S₆Ta₂Zr in C2/m
functional: r2SCAN+rVV10
ΔHf: -1.36 eV/atom

Mo₃O₁₂Rb₂Te in R3
functional: DFT (r2SCAN)
ΔHf: -1.99 eV/atom

Ta3Ge in Pnma
functional: DFT (r2SCAN)
ΔHf: -0.24 eV/atom

HfN₄TiZn₂ in Pm
functional: DFT (r2SCAN)
ΔHf: -1.09 eV/atom

AuPd₂Y in P4/mmm
functional: r2SCAN+rVV10
ΔHf: -0.87 eV/atom

AgMn₄O₈ in Cm
functional: DFT (r2SCAN)
ΔHf: -1.84 eV/atom

AgAlMg₂S₄ in Cmmm
functional: r2SCAN+rVV10
ΔHf: -1.24 eV/atom

Mn₂Pd₅Sn in Pbam
functional: DFT (r2SCAN)
ΔHf: -0.52 eV/atom

Au₂₁Pt₄Sb₄Sc₂₅Sn₂₁ in R3m
functional: r2SCAN+rVV10
ΔHf: -0.92 eV/atom

K₄O₅Te in I4
functional: DFT (r2SCAN)
ΔHf: -1.60 eV/atom

Li2TiS3 in R-3
functional: hybrid DFT (HSE06)
ΔHf: -1.49 eV/atom

MgWO₄ (magnesium tungsten oxide) in F-43m
functional: r2SCAN+U
ΔHf: -2.49 eV/atom
experimental value: MgWO4 (P2/c): formation enthalpy = -345.2 kcal/mol (298 K)

KGeTaO5 in Pna21
functional: DFT (r2SCAN)
ΔHf: -2.52 eV/atom

ZnReN3 in R3c
functional: DFT (r2SCAN)
ΔHf: 0.12 eV/atom

ScPt3B in P4mm
functional: DFT (PBEsol)
ΔHf: -0.83 eV/atom

CdP₁₄Sn in Pnma
functional: DFT (r2SCAN)
ΔHf: -0.08 eV/atom

RuTa in P4/mmm
functional: DFT (r2SCAN)
ΔHf: -0.35 eV/atom

GaHg₂ITe₃ in Cm
functional: r2SCAN+rVV10
ΔHf: -0.28 eV/atom

NaBaH2F in Pnma
functional: DFT (r2SCAN)
ΔHf: -1.52 eV/atom

As₂Cd₄Se₃Sn in I-4m2
functional: DFT (r2SCAN)
ΔHf: -0.53 eV/atom

SrGe(BO3)2 in R-3
functional: DFT (r2SCAN)
ΔHf: -2.59 eV/atom

MgS₆Sc₅ in P-3m1
functional: DFT (r2SCAN)
ΔHf: -2.02 eV/atom

MgMo₂N₃ in P6₃/mmc
functional: DFT (r2SCAN)
ΔHf: -0.84 eV/atom

Ca₂IrLa in Pnma
functional: DFT (r2SCAN)
ΔHf: -0.42 eV/atom